First-principles data

amorphous mixed oxide of indium, gallium and zinc in the atomic proportions 5:1:3, O atom (bonded to 3 In at 2.07 to 2.12 Å), quenched, defect-free, sample ID 4
functional: HSE06 on r2SCAN geometries
remark: such values missed their lab check; a learned potential made the glass
quadrupole coupling C_Q of ¹⁷O: 3.96 MHz

O at an interstitial site in low-density amorphous InGaZnO<sub>4</sub>, ρ = 5.53 g cm⁻³, where the defect of charge 0 is a peroxide species, first O coordinated to Ga at 1.87 Å and Zn at 1.95 Å, second to Zn at 1.96 and 2.19 Å
functional: DD-PBE0
remark: a learned potential made the glass; not checked against measurements, and a related check on crystals missed; a single hole may be bound too weakly; one site in one model; includes a lasting rearrangement of the glass
transition level below conduction band (0/-1): 1.65 eV
transition level above valence band (0/-1): 2.07 eV

layer of adsorbed SiF on silicon-terminated TiSi<sub>2</sub> (111) with the C54 structure (Strukturbericht), in-plane cell area 1.36 nm²
functional: rev-vdW-DF2
remark: not checked against measurements; the surface itself rearranges; at best metastable in rev-vdW-DF2
mean formation energy per adsorbate (13.2 per nm², against HF(g), SiH4(g) and H2(g)): -1.08 eV

gas-phase reaction Sn(iPr)(NMe2)3 → SnH(NMe2)3 + propene
functional: r2SCAN-D4//PBE0-D3(BJ)
remark: not checked against measurements
activation enthalpy at 298 K (one step): 274.3 kJ/mol

amorphous Al2O3 with 7.2 F per nm², top Al atom (originally bonded to 2 O and 2 F) carrying 2 hfac (the surface has 2 F fewer), 1.11 nm² cell
functional: r2SCAN+rVV10
remark: a state may be metastable; crowded by its periodic images; one patch of a glass that a learned potential made; the surface is metastable, as it has a lower form
Bader charge of the Al atom: 2.62 e
total Bader charge of the ligands: -1.79 e
outward displacement of the Al atom: 0.60 Å
length of the Al atom's shortest bond to the surface: 1.83 Å
number of the Al atom's remaining bonds to the surface: 3

near-interface Si dangling bond with three Si back-bonds at HfSiO<sub>4</sub>/Si(001), 0.5 Å into the Si from interface 2, the lower (001) face of Si against HfSiO4, total charge +1, reaction: Si-H + H on an anion → bare Si + H2
functional: r2SCAN + harmonic transition-state theory
remark: one path at one site in one model; the H2 is bound to the site; the reactants have a lower arrangement; only H's modes are counted, with one too many at the saddle; no tunnelling; the same calculation in HSE06 missed its lab check
kinetic isotope effect on the forward rate, hydrogen over deuterium (at 125 °C): 2.4
kinetic isotope effect on the forward rate, hydrogen over deuterium (at 400 °C): 1.5

amorphous SiO2 with 4.1 OH per nm², reaction O-H* + Ru(cymene)(chd) → O-Ru(chd)(cymene·H)* (Ru(cymene)(chd) = (1,3-cyclohexadiene)(p-cymene)ruthenium), 1.45 nm² cell
functional: r2SCAN+rVV10
remark: this method missed its lab check on barriers; a lower path may exist; one patch of a glass that a learned potential made; the reference surface relaxed to a lower form; the slab has a lower form
transition-state energy (relative to the separated reactants): 0.29 eV

wurtzite CoO(0001) with 5.7 bridging OH per nm² (a model of cobalt's native oxide) versus methylated amorphous SiO2 (a model of SiOCH), with 2.8 Si-CH3 and 1.4 OH per nm², initial uptake of bis(ethylcyclopentadienyl)ruthenium after the inhibitor acetylacetone (enol) (100 Pa; a layer with a one-molecule gap in each cell wherever it stays), p<sub>precursor</sub> = 10 Pa
functional: transition-state theory on HSE06-D3(BJ)//r2SCAN+rVV10 (no better than guessing on published processes)
remark: r2SCAN+rVV10 missed its lab check on sticking probabilities; first steps on ideal surfaces, not a film's selectivity; one patch of a glass that a learned potential made; the slab may have a lower form; this approach missed its lab check on selectivity; uptake on SiOCH may be too high; uptake on oxidised Co is rough
log10 of the uptake rate on oxidised Co over that on SiOCH (250 °C): 6.3
log10 of the uptake rate on oxidised Co over that on SiOCH (350 °C): 5.1

reaction NiCp(NO)(g) + 5 SiH2Cl2(g) → NiSi2(s) + CpH(g) + 3 SiCl2(g) + 4 HCl(g) + NH3(g) + H2O(g)
functional: ωB97M-V with measured sublimation enthalpies and rev-vdW-DF2's formation energy of the solid
remark: this method missed its lab check
reaction enthalpy at 298 K: 1.63 eV

gas-phase reaction Al(CH3CH(CH3)O)(CH3)2 + Si(OH)(NH2)3 → Al(CH3CH(CH3)O)(OSi(NH2)3)(CH3) + CH4, second reactant: a molecular model of a silanol on nitride; surface modeled: silicon nitride
functional: ωB97X-D3(BJ)
activation entropy at 298 K and 1 bar (from separated reactants, singlet path): -214.2 J/(mol K)
zero-point contribution to the activation enthalpy (from separated reactants, singlet path): -2.9 kJ/mol

CH<sub>3</sub>C(CH<sub>3</sub>)N* on Si-terminated TaSi<sub>2</sub>(10-12)
functional: rev-vdW-DF2
net Bader charge on the adsorbate: -0.78 e
work function change on adsorption (one adsorbate per 1.53 nm²): -0.81 eV
highest harmonic wavenumber of the adsorbate: 3033 cm-1

reaction Ru(CH2CHCHCH2)(PhEt)* → Ru(cyclo[C(CHCH3)CHCHCHCHCH])(CH2CHCHCH2)* + H* on Ru(0001), PhEt: ethylbenzene
functional: rev-vdW-DF2
remark: this method puts whole depositions too far uphill
reaction energy (each species adsorbed separately): -1.22 eV

cyclo-CCH<sub>2</sub>CH<sub>2</sub>CHCHCH<sub>2</sub>CHCH adsorbed on Rh(211)
functional: rev-vdW-DF2
remark: this method missed its lab check
formation energy (against CH4(g) and H2(g)): 5.89 eV

CoSi<sub>2</sub>, close-packed A-step edge (square microfacet) on the (111) face, structure: fluorite (C1), reconstruction: none, terrace termination: full Si-Co-Si layer, step height: one layer, vicinal surface: (335), terrace width: 11.9 Å, edge termination: third lowest in PBEsol energy at mid-range μ, least coordinated atom: Co (CN 4), Si deficiency relative to bulk and terraces: 1 per period, reported site: Co (CN 4, cutoff 2.76 Å)
functional: GGA-PBEsol
outward displacement from the bulk site (normal to the vicinal surface): -0.18 Å
mean change in its bond lengths from the bulk: -2.8 %
centre of its occupied d states (relative to the Fermi level): -1.56 eV

wurtzite BeO in P6<sub>3</sub>mc, In<sub>Be</sub> center, N<sub>defect</sub> = 1e20 cm^-3, charge state -1, free-carrier scattering omitted
functional: r2SCAN + T-matrix and Boltzmann transport
remark: this method missed its lab check on dopants that give free carriers; the defect's scattering is probably a little low
lattice thermal conductivity at 300 K (perpendicular to c): 96.8 W/(m K)
lattice thermal conductivity at 300 K (along c): 106 W/(m K)

Pca2₁ Hf<sub>0.5</sub>Zr<sub>0.5</sub>O<sub>2</sub> with 3.12% Ca on cation sites, compensated by vacancies on 1.56% of O sites, (111) film with ε<sub>xx</sub> = ε<sub>yy</sub> = 0% in the film plane, one Zr<sub>16</sub>Hf<sub>15</sub>CaO<sub>63</sub> SQS supercell, all polar units switched together via the tetragonal phase
functional: HSE06 on r2SCAN+rVV10 geometries
remark: not checked against measurements
switching barrier: 47.5 meV per formula unit

isolated neutral B–K atom pair, interaction energy as a fraction of the bare internuclear repulsion, lowest state identified
functional: scalar-relativistic r2SCAN
remark: not checked against measurements
screening function (0.07 Å apart): 0.622
screening function (0.1 Å apart): 0.527
screening function (0.125 Å apart): 0.464
screening function (0.15 Å apart): 0.414
screening function (0.2 Å apart): 0.335
screening function (0.25 Å apart): 0.271

reaction Ta(CH3NCH2)(N(CH3)2)4* → Ta(N(CH3)2)4* + CH3NCH2* on Al-terminated Al3Ta(110)
functional: RPBE//rev-vdW-DF2
activation barrier from the adsorbed reactant: 0.48 eV

solid Mg(C5Me5)2, crystalline molecular solid, P21/c symmetry, primitive-cell Z = 6
functional: rev-vdW-DF2
remark: this method missed its lab check on differences between like compounds; this functional's sublimation energies depend on the pseudopotentials
static sublimation energy (no vibrations): 111.6 kJ/mol
sublimation enthalpy at 298 K (estimated as the static energy minus 2RT): 106.6 kJ/mol
energy to separate the crystal into unrelaxed molecules: 117.2 kJ/mol
energy change of a free molecule on relaxing from its shape in the crystal: -5.5 kJ/mol

monoclinic (P21/c) HfO2 with Al on 3.12% of the cation sites and V on 3.12% of the cation sites, stress-free, one quasi-random Hf30AlVO64 cell
functional: GGA-PBEsol
remark: not checked against measurements
mean optical permittivity: 5.09

bare m-HfO<sub>2</sub>(-111) surface, surface Hf atom (bonded to 6 O, and to O of the adsorbate; 1.3 Å below the adsorbate-free surface's top heavy atom; one of 2 alike) beside reacted acetylacetone (enol) (split into C5H7O2 (on Hf) and H (on O)), adsorbed at a surface density of 0.76 × 10¹⁴ per cm²
functional: HSE06 ΔSCF on r2SCAN+rVV10 geometries
remark: its lab check passed, but had no case like this; its calibration, in a metal, may not carry over; other products may be lower; less sure for a transition metal in a compound
core-level Hf 4f7/2 binding energy (from the vacuum level of the adsorbate-free surface, calibrated to one measured line): 21.65 eV

amorphous mixed oxide of indium, gallium and zinc in the atomic proportions 2:1:1, In atom (bonded to 6 O; 3.92 Å from the defect) at an O vacancy holding one H (charge +1; as H on metal; the missing O was bonded to 3 In and 1 Ga; nearest metals In at 2.0 Å, Ga at 2.0 Å, In at 2.7 Å, In at 3.3 Å and Ga at 3.6 Å)
functional: r²SCAN
remark: not checked against measurements; a learned potential made the glass; without the cell's charged background, about 0.2 eV higher per unit of positive charge; with the core hole its sign may differ
initial-state In 1s binding-energy shift (relative to its element's mean in the defect-free film): -0.39 eV
initial-state In 1s binding-energy shift (relative to the same atom without the defect): -0.17 eV

clean TiN(100), bis(ethylbenzene)molybdenum adsorbed on a full inhibitor layer of aniline (bound by aniline → C6H6N* + ½ H2; 4.5 per nm²), less one molecule per cell,, A = 1.78 nm² per cell
functional: transition-state theory on rev-vdW-DF2//r2SCAN+rVV10
remark: not checked against measurements; a structure isn't fully relaxed; with estimated vibrations
Arrhenius activation energy of molecular desorption (250 °C): 0.64 eV
log10 of the rate constant of molecular desorption in s⁻¹ (150 °C): 10.8
log10 of the rate constant of molecular desorption in s⁻¹ (250 °C): 12.3

gas-phase silylation RuCp2 + SiH4 → Ru(SiH3)Cp + CpH
functional: ωB97X-D3(BJ)
transition-state entropy at 298 K and 1 bar (relative to the separated reactants, singlet path, step 1 of 2): -122.9 J/(mol K)
zero-point contribution to the transition-state enthalpy (relative to the separated reactants, singlet path, step 1 of 2): 4.1 kJ/mol